r²SCAN run on ferroelectric lithium tantalate [R3c], +3% strain applied along the [0001] axis (remark: without LO-TO splitting) finished: top optical phonon = 905 cm⁻¹